Computed values

PBE predicts that the (010) surface of HfTiSi2 [P21/m] (7.4 Å film) has a D(E) averaged from about 0.2 eV below to about 0.2 eV above E_F of 0.589 states/eV per atom.

LDA gives the (010) surface of TiTaAl4 [Amm2] (5.8 Å film) a D(E) averaged from about 0.2 eV below to about 0.2 eV above E_F of 0.613 states/eV per atom.

PBE predicts that the (11-20) surface of hcp Pt [P63/mmc] (4.1 Å film) has a D(E) averaged from about 0.2 eV below to about 0.2 eV above E_F of 2.424 states/eV per atom.

PBEsol predicts that a tetragonal CaPd2Si2(100) slab [I4/mmm] (thickness t = 8.3 Å) (remark: doubtful) has a D(E) averaged from about 0.2 eV below to about 0.2 eV above E_F of 0.597 states/eV per atom.

PBEsol+D3(BJ) gives tetragonal Ca2Au2Pb [P4/mbm] a D(E) averaged from about 0.2 eV below to about 0.2 eV above E_F of 0.387 states/eV per atom.

PBEsol predicts that a tetragonal BeTa2(101) slab [I4/mcm] (thickness t = 3.8 Å) has a D(E) averaged from about 0.2 eV below to about 0.2 eV above E_F of 1.045 states/eV per atom.

PBE predicts that an orthorhombic TiTaN(100) slab [Cmmm] (thickness t = 10.5 Å) has a D(E) averaged from about 0.2 eV below to about 0.2 eV above E_F of 0.819 states/eV per atom.

PBEsol gives a tetragonal V2Al5(100) slab [P4/mbm] (thickness t = 13.4 Å) a D(E) averaged from about 0.2 eV below to about 0.2 eV above E_F of 0.866 states/eV per atom.

PBEsol gives a (100) film of CoPd (about 8 Å thick ({110} on the underlying cubic axes), with Cu for the outermost Pd) a D(E) averaged from about 0.2 eV below to about 0.2 eV above E_F of 1.092 states/eV per atom, a near-E_F spin polarization of -71.24 % and a largest atomic spin magnetic moment of 1.996 μ_B.

LDA gives an orthorhombic HfZr2CN2(010) slab [Imm2] (thickness t = 9.2 Å) a D(E) averaged from about 0.2 eV below to about 0.2 eV above E_F of 0.207 states/eV per atom.

revPBE gives an orthorhombic TiPdSi2(010) slab [Pmc21] (thickness t = 9.5 Å) a D(E) averaged from about 0.2 eV below to about 0.2 eV above E_F of 0.542 states/eV per atom.

PBEsol gives an orthorhombic WMoN2(100) slab [Pmm2] (thickness t = 10.0 Å) a D(E) averaged from about 0.2 eV below to about 0.2 eV above E_F of 0.485 states/eV per atom.

LDA predicts that an orthorhombic Ta2VCN2(010) slab [Amm2] (thickness t = 13.4 Å) has a D(E) averaged from about 0.2 eV below to about 0.2 eV above E_F of 0.571 states/eV per atom.

PBE gives a B2 TaW(110) slab (thickness t = 13.8 Å) a D(E) averaged from about 0.2 eV below to about 0.2 eV above E_F of 0.832 states/eV per atom.

PBE predicts that an orthorhombic PtPdGe2(010) slab [Pmn21] (thickness t = 17.4 Å) has a D(E) averaged from about 0.2 eV below to about 0.2 eV above E_F of 0.384 states/eV per atom.

PBE gives the (101) surface of NiRu [P4/mmm] (4.2 Å film) a D(E) averaged from about 0.2 eV below to about 0.2 eV above E_F of 1.484 states/eV per atom.

r²SCAN predicts that an orthorhombic W2Mo(010) slab [Cmmm] (thickness t = 19.1 Å) has a D(E) averaged from about 0.2 eV below to about 0.2 eV above E_F of 0.795 states/eV per atom.

vdW-DF gives a hexagonal AlZr(11-20) slab [P-6m2] (thickness t = 6.1 Å) a D(E) averaged from about 0.2 eV below to about 0.2 eV above E_F of 0.673 states/eV per atom.

rev-vdW-DF2 gives BiMoN3 [P4mm] a D(E) averaged from about 0.2 eV below to about 0.2 eV above E_F of 0.130 states/eV per atom.

optB88-vdW gives a nanosheet of trigonal zirconium ditelluride (ZrTe2) [P-3m1] (1-layer) a D(E) averaged from about 0.2 eV below to about 0.2 eV above E_F of 0.332 states/eV per atom.

PBE gives a rock-salt hafnium monocarbide(001) slab (thickness t = 6.9 Å) a D(E) averaged from about 0.2 eV below to about 0.2 eV above E_F of 0.163 states/eV per atom.

PBEsol predicts that a rhombohedral AgAl(11-20) slab [R-3m] (thickness t = 7.4 Å) has a D(E) averaged from about 0.2 eV below to about 0.2 eV above E_F of 0.320 states/eV per atom.

LDA gives Sn2CGe [Pmn21] a D(E) averaged from about 0.2 eV below to about 0.2 eV above E_F of 0.092 states/eV per atom.

r2SCAN+rVV10 predicts that a tetragonal Zr2TiN3(001) slab [I4/mmm] (thickness t = 6.8 Å) has a D(E) averaged from about 0.2 eV below to about 0.2 eV above E_F of 0.422 states/eV per atom.

PBEsol predicts that a monoclinic NiCu3(010) slab [C2/m] (thickness t = 6.3 Å) (remark: doubtful) has a D(E) averaged from about 0.2 eV below to about 0.2 eV above E_F of 0.554 states/eV per atom.

PW91 gives a monoclinic ZrTiSiGe(001) slab [P21/m] (thickness t = 13.6 Å) a D(E) averaged from about 0.2 eV below to about 0.2 eV above E_F of 0.692 states/eV per atom.

PBE gives rhombohedral AgCuAl2 [R3m] a D(E) averaged from about 0.2 eV below to about 0.2 eV above E_F of 0.296 states/eV per atom and a mean Fermi velocity ⟨v_F⟩ of 8.106 10⁵ m/s.

rev-vdW-DF2 predicts that the (100) face of tetragonal yttrium nickel borocarbide (YNi2B2C) [I4/mmm] (thickness t = 3.5 Å) has a D(E) averaged from about 0.2 eV below to about 0.2 eV above E_F of 0.512 states/eV per atom.

rVV10 gives a tetragonal TiAuCu2(110) slab [P4/mmm] (thickness t = 8.9 Å) a D(E) averaged from about 0.2 eV below to about 0.2 eV above E_F of 0.874 states/eV per atom, a near-E_F spin polarization of 13.98 % and a largest atomic spin magnetic moment of 0.264 μ_B.

PBE gives an orthorhombic TiNiSi(001) slab [Pnma] (thickness t = 10.5 Å) a D(E) averaged from about 0.2 eV below to about 0.2 eV above E_F of 0.829 states/eV per atom.

r2SCAN+rVV10 predicts that an orthorhombic Ru5Ni(100) slab [Pmn21] (thickness t = 5.4 Å) has a D(E) averaged from about 0.2 eV below to about 0.2 eV above E_F of 1.509 states/eV per atom.

PBE predicts that cubic HfCu [Pm-3m] has a D(E) averaged from about 0.2 eV below to about 0.2 eV above E_F of 1.411 states/eV per atom and a mean Fermi velocity ⟨v_F⟩ of 2.632 10⁵ m/s.